## CoNi5Cu4 (P4/mmm)
WC results
density of states N(E) averaged over approximately EF ± 0.2 eV: 1.116 states/eV per atom
spin polarisation of the electronic states near the Fermi level: -32.88 %
largest atomic spin magnetic moment: 1.671 μ_B

## Ga2Y4O (I4/mmm), (100) surface plane, 11.2 Å thin film
DFT (PBEsol) results
density of states N(E) averaged over approximately EF ± 0.2 eV: 0.733 states/eV per atom

## CsCl-type RuV, (110) surface plane, 8.4 Å thin film
hybrid DFT (HSE06) results
density of states N(E) averaged over approximately EF ± 0.2 eV: 0.638 states/eV per atom

## Ru3NbTa2 (P4/mmm), (110) surface plane, 4.3 Å thin film
DFT (PBEsol) results
remark: doubtful
density of states N(E) averaged over approximately EF ± 0.2 eV: 1.220 states/eV per atom

## Sn2Ca4N (I4_1/amd), (001) surface plane, 21.5 Å thin film
HSEsol results
density of states N(E) averaged over approximately EF ± 0.2 eV: 0.412 states/eV per atom

## V4Rh5 (I4/mmm)
HSE12 results
density of states N(E) averaged over approximately EF ± 0.2 eV: 0.680 states/eV per atom

## Sn2SrGe2 (P-3m1)
hybrid DFT (HSE06) results
density of states N(E) averaged over approximately EF ± 0.2 eV: 0.218 states/eV per atom

## Ni2PtTi2 (P4/mbm), (100) surface plane, 6.7 Å thin film
DFT-LDA results
density of states N(E) averaged over approximately EF ± 0.2 eV: 0.895 states/eV per atom

## CuPdSrGe2 (I-4m2), (100) surface plane, 6.5 Å thin film
HSE12 results
density of states N(E) averaged over approximately EF ± 0.2 eV: 0.409 states/eV per atom

## ZrHfS2Te2 (C2/m), free-standing 2D crystal, N = 2 layers
MS-PBEl results
density of states N(E) averaged over approximately EF ± 0.2 eV: 0.131 states/eV per atom

## Zr4Mg5 (I4/mmm), (100) surface plane, 9.8 Å thin film
r2SCAN+SOC results
remark: doubtful
density of states N(E) averaged over approximately EF ± 0.2 eV: 0.661 states/eV per atom

## IrTi3 (Fm-3m), (110) surface plane, 8.8 Å thin film
DFT (r2SCAN) results
density of states N(E) averaged over approximately EF ± 0.2 eV: 1.480 states/eV per atom